First-principles data

compound	case	theory	remark	result
amorphous oxide of In and Ga in the atomic ratio 1:5	O atom (bonded to 3 Ga at 1.83 to 2.00 Å), quenched structure 3, no defects	r2SCAN	such values missed their lab check; a learned potential made the glass	quadrupole coupling C_Q of ¹⁷O 4.25 MHz; field-gradient asymmetry η 0.24
amorphous oxide of Ga and Zn in the atomic ratio 1:5	O atom (bonded to 4 Zn; 3.95 Å from the defect) at an O vacancy holding one H (charge -1; as H on metal; the missing O was bonded to 1 Ga and 3 Zn; nearest metals Ga at 1.6 Å, Zn at 1.7 Å, Zn at 2.1 Å, Zn at 2.2 Å and Zn at 3.0 Å)	HSE06 on r²SCAN geometries	such values missed their lab check; a learned potential made the glass; it may ionize in a larger cell; metals trap two of the electrons, and in HSE06 such forms are almost never as stable as charge +1	quadrupole coupling C_Q of ¹⁷O 2.52 MHz
amorphous oxide of In and Ga in the atomic ratio 1:2	O atom (bonded to 1 In and 2 Ga; 2.55 Å from the defect) at an O vacancy holding one H (charge -1; as H on metal; the missing O was bonded to 3 Ga; nearest metals Ga at 1.6 Å, Ga at 2.1 Å, Ga at 2.9 Å, In at 3.1 Å and In at 3.4 Å)	r2SCAN	such values missed their lab check; a learned potential made the glass; metals trap two of the electrons, and in HSE06 such forms are almost never as stable as charge +1; includes a lasting rearrangement of the glass	quadrupole coupling C_Q of ¹⁷O 5.57 MHz; field-gradient asymmetry η 0.74
amorphous In-Ga-Zn-O (In:Ga:Zn = 1:3:6)	O atom (bonded to 1 In, 1 Ga and 2 Zn; 3.92 Å from the defect) at interstitial H (charge +1; as a hydroxyl; nearest metals Zn at 2.3 Å, Zn at 2.4 Å, Zn at 2.5 Å, Zn at 2.6 Å and In at 2.8 Å)	LAK on r²SCAN geometries	such values missed their lab check; a learned potential made the glass; includes a lasting rearrangement of the glass	quadrupole coupling C_Q of ¹⁷O -2.27 MHz
amorphous In-Ga oxide (In:Ga = 1:1)	O atom (bonded to 4 In at 2.07 to 2.28 Å), defect-free, quenched sample 7	HSE06 on r²SCAN geometries	such values missed their lab check; a learned potential made the glass	quadrupole coupling C_Q of ¹⁷O -2.93 MHz
amorphous In-Ga-Zn-O (In:Ga:Zn = 1:2:1)	O atom (bonded to 3 In and 1 Ga; 3.75 Å from the defect) at an O vacancy (charge +2; the missing O was bonded to 1 In, 2 Ga and 1 Zn; nearest metals In at 2.2 Å, Ga at 2.3 Å, Ga at 2.3 Å, Zn at 2.4 Å and Ga at 3.2 Å)	r2SCAN	such values missed their lab check; a learned potential made the glass; includes a lasting rearrangement of the glass; the sign means little, as η is near 1	quadrupole coupling C_Q of ¹⁷O 2.83 MHz; field-gradient asymmetry η 0.98
amorphous In-Ga-Zn-O (In:Ga:Zn = 5:1:6)	O atom (bonded to 3 In and 1 Zn; 3.13 Å from the defect) at an O vacancy holding two H (charge +2; as one H on metal and a hydroxyl; the missing O was bonded to 2 In and 1 Ga; nearest metals Ga at 1.8 Å, In at 2.3 Å, In at 2.4 Å, Zn at 3.4 Å and Zn at 3.7 Å)	LAK on r²SCAN geometries	such values missed their lab check; a learned potential made the glass	quadrupole coupling C_Q of ¹⁷O -2.51 MHz
amorphous oxide of Ga and Zn in the atomic ratio 1:1	O atom (bonded to 2 Ga and 1 Zn; 2.67 Å from the defect) at an O vacancy (charge +2; the missing O was bonded to 1 Ga and 2 Zn; nearest metals Ga at 2.3 Å, Zn at 2.4 Å, Zn at 2.9 Å, Ga at 2.9 Å and Ga at 3.1 Å)	r2SCAN	such values missed their lab check; a learned potential made the glass	quadrupole coupling C_Q of ¹⁷O 6.90 MHz; field-gradient asymmetry η 0.47
amorphous oxide of In and Zn in the atomic ratio 5:1	O atom (bonded to 4 In; 3.76 Å from the defect) at interstitial H (charge +1; as a hydroxyl; nearest metals Zn at 2.5 Å, In at 2.6 Å, In at 2.7 Å, In at 2.9 Å and In at 3.1 Å)	HSE06 on r²SCAN geometries	such values missed their lab check; a learned potential made the glass	quadrupole coupling C_Q of ¹⁷O -2.38 MHz
amorphous oxide of Ga and Zn in the atomic ratio 5:1	O atom (neighbours Ga at 1.83 Å (which has 4 O), Ga at 1.89 Å (5 O), Ga at 1.93 Å (3 O); 3.0 Å from the defect) at an O vacancy (charge 0; the missing O was bonded to 3 Ga; nearest metals Ga at 1.5 Å, Ga at 1.6 Å, Ga at 2.3 Å, Ga at 3.4 Å and Ga at 3.4 Å)	LAK on r²SCAN geometries	such values missed their lab check; a learned potential made the glass	quadrupole coupling C_Q of ¹⁷O 4.37 MHz; field-gradient asymmetry η 0.24
low-density amorphous InGaZnO4 (4.75 g/cm³)	O atom (bonded to 1 In and 3 Zn; 3.67 Å from the defect) at an O vacancy with one H 4.1 Å away (charge +1; as H on metal; the missing O was bonded to 2 Ga and 1 Zn; the metals nearest to the vacant site are Zn at 2.0 Å, Ga at 2.5 Å, Ga at 3.3 Å, In at 3.6 Å and In at 3.7 Å)	HSE06 on r²SCAN geometries	such values missed their lab check; a learned potential made the glass; includes a lasting rearrangement of the glass	quadrupole coupling C_Q of ¹⁷O -3.24 MHz
Ga2O3 with an amorphous structure	O atom (bonded to 3 Ga; 3.09 Å from the defect) at an O vacancy (charge +2; the missing O was bonded to 3 Ga; nearest metals Ga at 2.4 Å, Ga at 2.5 Å, Ga at 2.7 Å, Ga at 3.1 Å and Ga at 3.7 Å)	r2SCAN	such values missed their lab check; a learned potential made the glass; includes a lasting rearrangement of the glass	quadrupole coupling C_Q of ¹⁷O 6.56 MHz; field-gradient asymmetry η 0.28